Compound, Space group, Functional, Net magnetic moment [μB per atom]
CaCdO6Sn2, No. 44, hybrid DFT (HSE06), 0.00
C2Ta2V, No. 166, DFT (r2SCAN), 0.00
ordered Ga0.75Al0.25S, No. 11, DFT (r2SCAN), 0.00
AuLi3, No. 194, DFT (r2SCAN), 0.00
K3NaW2O8, P-3m1, DFT (r2SCAN), 0.00
BaPt3P, I4mm, DFT-PBEsol, 0.00
CCuNaO3, No. 11, DFT (r2SCAN), 0.00
perovskite CoH3Mg, -, DFT (r2SCAN), 0.00
F6MgPo, No. 148, DFT (r2SCAN), 0.00
C2K3Pd, No. 162, DFT (r2SCAN), 0.00
B4 magnesium selenide, -, DFT (r2SCAN), 0.00
BaRhIn2, Cmcm, DFT (r2SCAN), 0.00